Computed values

HSE06-D3(BJ)//r2SCAN+rVV10 predicts that the reaction SiMe3(NHSiMe3) → SiMe3* + NHSiMe3* (dissociative adsorption) on bare monoclinic HfO2(-111) (1.31 nm² cell) has a calculated HOMO–LUMO gap of the thin slab before reaction (including surface states) of 5.62 eV, an ε_HOMO of the starting slab relative to the vacuum level of -7.55 eV, an E_LUMO of the slab vs. vacuum (before the step) of -1.94 eV, a calculated energy gap of the thin slab including surface states at the reaction's saddle point of 4.57 eV and a calculated thin-slab Eg including surface states in the adsorbed-product state of 5.38 eV.

r²SCAN predicts that one impact of a neutral 25 eV Ar atom on (0001) face of α-quartz SiO2 bearing 9.7 geminal Si–OH per nm², after 2.8 HF per nm² were added (incident along the normal, aimed at a point 0.1 Å from the highest Si atom, on a line that passes 1.57 Å from H 1.6 Å above the top and 1.78 Å from O 1.6 Å above the top, slab at 0 K, at the moment of the greatest force on the projectile) (remark: not checked against measurements; one trajectory, not a mean) has a system potential energy measured from that of the unperturbed target and the free projectile of 9.47 eV.

r2SCAN+rVV10 gives a loss peak (mostly the Ge-H stretch of GeH bonded to three Si) in the infrared difference spectrum (after less before, reacting groups only, field normal to the surface, 20 cm-1 line width) of the step Cl* + H* → HCl(g) (at two top atoms that face each other across a trough (Ge-Cl and Ge-H)) on Si(110) slab with H atoms on the remaining surface sites (slab model with a cell area of 1.3 nm²) (remark: not checked against measurements; the product may have lower forms) a lost infrared intensity, normalised to one cell and quoted for a single line of matching height of 8.8 km/mol.

r2SCAN on HSE06 geometries gives Y on Al's site next to a vacancy of Al in alpha-Al2O3 in R-3c (charge 0, spin 1/2, about C1 symmetry, nucleus: O with 4 Al at 1.84 to 2.01 Å, 2.51 Å from the atom with the most spin) (remark: a lower, rearranged state exists; in a test radical the isotropic part was over 25% off the all-electron value) an isotropic hyperfine parameter a for ¹⁷O of -18.1 MHz and an A_dip(¹⁷O) (A∥ = A_iso + 2A_dip) of -18.2 MHz.